DFT results

wurtzite AlN with 16.7% Li and 16.7% Ta on the cation sublattice, stress-free, one quasi-random Al32Li8Ta8N48 cell, single domain
functional: HSE06
remark: not checked against measurements; functionals disagree widely
piezoelectric coefficient e<sub>33</sub>: 3.54 C/m2

Sc-doped wurtzite GaN with Sc on 33.3% of cation sites, filling adjacent (0001) planes one after another, stress-free, Ga32Sc16N48 cell, uniform polarization reversal through the layered hexagonal structure
functional: PBEsol
remark: not checked against measurements
activation barrier for ferroelectric switching: 209.7 meV per formula unit
energy offset of the reversed-polarization state from the starting state, without dopant migration: -2.1 meV per formula unit

Si_Hf in a-HfO<sub>2</sub> between ruthenium electrodes with (0001) surfaces, 3.0 Å from the electrode's outer plane at interface 1, at a site bonded to 5 O + 3 Ru, 10.5×10¹³ per cm²
functional: LAK
remark: one site in one model; includes another atom's leaving its site
number of electrons transferred from the defect to the electrode (Bader): -0.17
Bader charge of the Si atom: 3.34 e

Si(100)-(2×1), with one Cl on each dimer atom, etch step (*Si)2(*SiCl)SiCl + Cl2(g) → (*Si)2SiCl2 + *SiCl2 (Cl2 breaking the Si-Si dimer bond), 1.18 nm² cell
functional: r2SCAN+rVV10
length of the new Si-Cl bond in the product (shorter of two): 2.11 Å
length of the new Si-Cl bond in the product (longer of two): 2.11 Å

Mo(110) (clean surface), reaction [C6H5N]H* + Hf(NMe2)4 → [C6H5N]Hf(NMe2)3* + HNMe2 (Hf(NMe2)4 = tetrakis(dimethylamido)hafnium) at a full inhibitor layer of aniline (bound by aniline → C6H6N* + ½ H2; 2.6 per nm²), 1.54 nm² cell, gas at 10 Pa
functional: transition-state theory on optB88-vdW//r2SCAN+rVV10
remark: not checked against measurements; with estimated vibrations
Arrhenius E<sub>a</sub> of the reaction from the adsorbed state at 250 °C: 1.36 eV
decadic logarithm of the rate coefficient in s⁻¹ for reaction out of the adsorbed state at 250 °C: -4.0
log10 k<sub>r</sub> (reverse reaction, k<sub>r</sub> in s⁻¹) at 250 °C: 1.5
log10 γ (γ = reaction probability per collision) at 250 °C: -14.2

oxygen-deficient Al-doped rutile TiO<sub>2</sub> (2 Ti-site Al and 1 O vacancy in 16 f.u.), lowest arrangement found, (001) film at -2% biaxial strain, space group Fmm2
functional: r2SCAN+rVV10
remark: not checked against measurements; the rutile cell can't hold a distortion that may lower it
deformation energy vs. the unstressed lattice: 26.5 meV per formula unit
average in-plane stress (tensile positive): -7.2 GPa

non-crystalline In–Ga–Zn oxide with [In]:[Ga]:[Zn] = 1:3:6, H atom (of a hydroxyl; nearest O at 1.002 and 1.73 Å; its O has Zn at 2.03 Å (which has 4 O), Zn at 2.11 Å (5 O), In at 2.28 Å (5 O)) at interstitial H (charge +1; as a hydroxyl; nearest metals Zn at 2.4 Å, Zn at 2.5 Å, Zn at 2.7 Å, Ga at 2.9 Å and In at 2.9 Å)
functional: r2SCAN
remark: such values missed their lab check, which had only other elements; a learned potential made the glass
²H quadrupole coupling C_Q (eQV_zz/h): 0.193 MHz
quadrupolar asymmetry parameter η<sub>Q</sub>: 0.04

free-standing rutile (P42/mnm) TiO<sub>2</sub>(001) slab with 10 cation layers, 2×2 cell, with 2 H2O taken up on each face per 84 Å² cell
functional: r2SCAN+rVV10
remark: not checked against measurements
surface stress along the 9.17 Å cell edge (tensile positive): -0.08 N/m
surface stress f<sub>⊥</sub> (perpendicular to the 9.17 Å cell edge, positive for tension): -0.09 N/m
absolute shear surface stress along the 9.17 Å lattice vector: 0.11 N/m

AsH<sub>2</sub>⁻ formation by dissociative electron capture in gaseous AsH<sub>2</sub>(vinyl) with loss of a C<sub>2</sub>H<sub>3</sub> radical
functional: PBE0-D3(BJ)//ωB97X-D3(BJ)
remark: not checked against measurements
thermodynamic energy threshold E<sub>thr</sub> at 0 K: 1.82 eV

(101) face of alpha-cristobalite SiO<sub>2</sub> carrying 4.9 hydroxyls per square nanometre as single silanols, C atom (in C3H7Cl2Si; bonded to 2 H, C and Si) of the adsorbed product of the step O-H* + Si(nPr)Cl3 → O-Si(nPr)Cl2* + HCl, coverage 0.61 per nm²
functional: r2SCAN on r2SCAN+rVV10 geometries
remark: the product may have lower forms
net Bader charge of the carbon atom in the ground state: -0.75 e
Bader charge of C with the core hole (hole charge included): -1.40 e
ΔN<sub>Bader</sub> of the adsorbate (core-hole state minus ground state, overestimates charge transfer): 0.08

the aqueous equilibrium [Ta(C4H4O6)(OH)3(H2O)] ⇌ [Ta(C4H3O6)(OH)3]⁻ + H2O + H⁺, ligand, in any protonation state: L-tartrate
functional: ωB97M-V/SMD//B3LYP-D4 with 12 explicit outer waters
remark: this method missed its lab check; the method's mean absolute error on like measurements is 1.6 log units
acid dissociation exponent at 25 °C: -0.4
ΔG° of reaction at 25 °C: -2.2 kJ/mol

interstitial molecular N<sub>2</sub> in amorphous In-Ga-Zn-O with In:Ga:Zn of 2:1:2, at a site beside a void where it rests at charge 0 as an N2 molecule, with N bonded to no metal, and N bonded to no metal, Fermi level at the conduction band minimum, against N2 gas
functional: r2SCAN
remark: a learned potential made the glass; not checked against measurements; without dispersion; one site in one model
energy of formation for charge state 0: 0.11 eV

product complex of the gas-phase ligand exchange Ni(CH2CHCH2)Cp + AlH3 → NiH(CH2CHCH2) + AlH2Cp, singlet
functional: ωB97M-V//ωB97X-D3(BJ)
remark: not checked against measurements
H − H(separated reactants) at 298 K: -111.3 kJ/mol

Si2=N• dangling bond near the Si<sub>3</sub>N<sub>4</sub>/polar GaN interfaces, 3.3 Å into the amorphous Si3N4 from interface 1, the Ga face, (0001), of GaN against Si3N4
functional: HSE06
remark: one site in one model; the glass itself may hold the carrier; the defect moves or rebonds away from this site; this method missed its lab check
ε(0/-1) − E<sub>VBM</sub>, GaN: 0.70 eV
conduction band minimum of GaN minus the (0/-1) charge transition level: 2.51 eV
(0/-1) charge transition level above the a-Si<sub>3</sub>N<sub>4</sub> VBM: 0.26 eV
thermodynamic transition level (0/-1), energy below the conduction band minimum of amorphous Si<sub>3</sub>N<sub>4</sub>: 4.18 eV

Pt3Ga (I4/mcm), r2SCAN structure
functional: PBEsol
remark: the lattice has imaginary phonons at 295 K in one or more functionals
average Fermi velocity: 4.09 ×10⁵ m/s

P21/c Hf<sub>0.5</sub>Zr<sub>0.5</sub>O<sub>2</sub> with 6.25% of the cations replaced by Al, charge-balanced by O vacancies at 1.56% site concentration, clamped to the polar phase's (111) plane at +1% biaxial strain, in its own lowest orientation, one quasi-random Hf15Zr15Al2O63 cell
functional: r2SCAN+rVV10
remark: not checked against measurements; the monoclinic phase is strongly distorted
shortest pseudocubic lattice parameter: 5.050 Å
b<sub>pc</sub> (a<sub>pc</sub> ≤ b<sub>pc</sub> ≤ c<sub>pc</sub>): 5.172 Å
longest pseudocubic lattice constant: 5.362 Å

amorphous InGaZnO4, H atom (neighbours Zn at 1.75 Å (which has 3 O), In at 2.13 Å (5 O); nearest O at 2.59 and 2.70 Å; H at 1.91 Å) at an O vacancy holding two H (charge +1; as two H on metals; the missing O was bonded to 3 In and 1 Zn; nearest metals Zn at 1.7 Å, In at 2.3 Å, In at 2.3 Å, In at 2.5 Å and Zn at 3.0 Å)
functional: LAK on r2SCAN geometries
remark: a learned potential made the glass; the structure isn't a minimum in HSE06; this form is never the stable one in HSE06
isotropic hyperfine coupling a<sub>iso</sub>(¹H): 526 MHz
smallest-magnitude eigenvalue of the ¹H hyperfine matrix: 524 MHz
¹H hyperfine coupling tensor principal component (intermediate in magnitude): 526 MHz
principal hyperfine parameter A<sub>ii</sub> of ¹H (largest in magnitude): 529 MHz

gas-phase dissociative ionization e⁻ + CuCp(SMe2) → Cu(SMe2)⁺ + Cp + 2 e⁻
functional: PBE0-D3(BJ)//ωB97X-D3(BJ)
remark: not checked against measurements
thermodynamic energy threshold E<sub>thr</sub> at 0 K: 8.94 eV

clean CoSi<sub>2</sub>(111) surface with Si–Co–Si trilayer termination, O atom (bonded to C, and to Si of the surface; accepting an H bond from O) of intact adsorbed acetylacetone (enol), coverage 0.91 per nm²
functional: r2SCAN on r2SCAN+rVV10 geometries
net Bader charge of the oxygen atom in the ground state: -1.33 e
Bader charge of O with the core hole (hole charge included): -0.82 e
ΔN<sub>Bader</sub> of the adsorbate (core-hole state minus ground state, overestimates charge transfer): 0.55

W(110) (clean surface), reaction [C5H7O2]* + MoOCl4 → Cl* + [C5H7O2]MoOCl3* at a full inhibitor layer of acetylacetone (enol) (bound by Hacac → C5H7O2* + ½ H2; 2.7 per nm²), 1.48 nm² cell, gas at 10 Pa
functional: transition-state theory on rev-vdW-DF2//r2SCAN+rVV10
remark: not checked against measurements; each molecule is taken to wait as the bound ion; from a constrained structure, not a true saddle; other bonds change too; the top may be a constrained point on the way into the layer; with estimated vibrations
log10 k<sub>r</sub> (reverse reaction, k<sub>r</sub> in s⁻¹) at 400 °C: 10.0

HfO<sub>2</sub>(-111) (monoclinic, hydroxylated, terminal OH 2.3/nm², bridging OH 2.3/nm²), band of the bend of OH bonded to two Hf (the lower in wavenumber of 2 such; 2 modes per cell) at the reacting site before the step OH* + EtSH → SEt* + H2O, 1.3 nm² cell
functional: PBEsol
remark: not checked against measurements
per-cell infrared absorption intensity for light polarized normal to the surface: 44 km/mol

W at the Σ11 (113)[1-10] STGB in fcc Cu, substituting for Cu, 1.18 solute atoms per nm²
functional: r2SCAN
nearest-neighbor W-Cu distance (shortest): 2.56 Å
Bader charge on the tungsten solute: 0.59 e
dilation normal to the GB plane relative to the clean GB: 0.06 Å

Hf<sub>2</sub>Si<sub>2</sub>O<sub>5</sub>N<sub>2</sub> glass, reaction Si-N + H2O → Si-OH + H-N of one molecule with one Si-N bond, at one 1.7 Å bond picked as typical, with the attacked Si bonded to 2 O and 2 N, and the leaving N to 3 Si at angles of 122° and 123° to the bond, in the product
functional: r2SCAN+rVV10
remark: a learned potential made the glass; other bonds change too; the attacked bond doesn't fully break
Si–N distance (attacked atom to leaving atom): 1.87 Å
separation between the Si under attack and the incoming molecule's O: 1.78 Å
distance between the attacking molecule's oxygen and the transferring hydrogen: 3.55 Å
d(N_leaving–H_transferred): 1.03 Å

L10 titanium monoaluminide, r2SCAN structure
functional: LAK + Boltzmann transport with a constant relaxation time
remark: the same calculation in r2SCAN missed its lab check on Hall coefficients for a constant mean free path; a component's sign depends on the scattering that is assumed
weak-field ordinary Hall coefficient at 295 K with the magnetic field along the a axis: -1.09 ×10⁻¹⁰ m³/C
ordinary weak-field Hall coefficient at 295 K with the field along the c axis (negative for electron-like carriers): -0.481 ×10⁻¹⁰ m³/C
orientation-averaged normal Hall coefficient at 295 K (low field, negative for n-type conduction): -0.887 ×10⁻¹⁰ m³/C

an isolated pair of neutral Y and Cs atoms, lowest electronic state found, spin-unrestricted
functional: scalar-relativistic r2SCAN
S² expectation value at an internuclear distance of 2.4 Å: 2.04
S² expectation value at an internuclear distance of 2.6 Å: 2.05
S² expectation value at an internuclear distance of 2.8 Å: 2.08
S² expectation value at an internuclear distance of 3 Å: 2.12
S² expectation value at an internuclear distance of 3.25 Å: 2.16

CO2 adsorbed on bare Ru(0001), coverage 0.99 per nm², intact
functional: r2SCAN+rVV10
surface deformation energy: 0.11 eV
adsorbate contribution to the deformation energy: 3.30 eV
adsorbate-surface interaction energy E<sub>int</sub> at the adsorbed geometry: -4.11 eV
nonlocal correlation contribution to the adsorption energy (dispersion): -0.28 eV
change in zero-point energy upon adsorption: -0.02 eV
highest-frequency harmonic mode of the adsorbate: 1338 cm-1

anatase TiO2 with 1 Ca for Ti and 1 O vacancy in 16 formula units, lowest arrangement found, stress-free, space group Pm
functional: r2SCAN+rVV10
remark: not checked against measurements; functionals give different space groups
mean titanium–ligand distance: 1.933 Å
shortest Ti bond length: 1.791 Å
effective co-ordination number of titanium: 5.7
greatest distance of any Ti atom from its ideal site: 0.25 Å
mean calcium–ligand distance: 2.238 Å
shortest Ca bond length: 2.122 Å

ruthenium monoaluminide (Pm-3m), N diffusing interstitially, under 1 bar each of NH3 and H2, as if the solution stayed dilute and no compound formed
functional: r2SCAN+rVV10 + harmonic transition-state theory on rescaled r2SCAN geometries and vibrations
remark: not checked against measurements
common logarithm of the permeability coefficient in atoms per metre per second at 100 °C: -17.5
common logarithm of the permeability coefficient in atoms per metre per second at 400 °C: 0.9
common logarithm of the permeability coefficient in atoms per metre per second at 800 °C: 9.7

zinc-blende GaAs (F-43m), Sr on Ga's site, charge -1, Sr relaxed off the site
functional: r2SCAN
off-center displacement of Sr: 0.64 Å

fcc Al Σ5(210)[001] symmetric tilt grain boundary with substitutional Hg, one Hg atom per 0.18 nm² of boundary, pulled along its normal at 0 K with the lateral lattice held, 32-site bicrystal 4.0 Å across at its narrowest with boundaries 15 Å apart, strain counted from the clean bicrystal's length, tension positive
functional: r2SCAN
remark: not fully relaxed
normal stress under 12% tensile strain: 3.7 GPa

Rh self-diffusion along the coincidence interface of Rh(111) with bcc Ta(110), matched at 6:5 surface cells, rotated by 19.5°, Ta strained by -0.4% and -2.4%
functional: RPBE
remark: the same calculation in r2SCAN missed its lab check; an idealized interface; metastable, as the host can rebuild around the defect
Rh vacancy migration energy along [-101]: 1.43 eV
Rh vacancy migration energy along [1-21]: 1.44 eV

gaseous SiFBr2I⁺, doublet, cation of: dibromofluoroiodosilane
functional: ωB97X-D3(BJ)
F Hirshfeld spin population: 0.00
lowest Hirshfeld spin population on a single Br atom: 0.00
highest bromine atomic spin population (Hirshfeld): 0.28
I Hirshfeld spin population: 0.72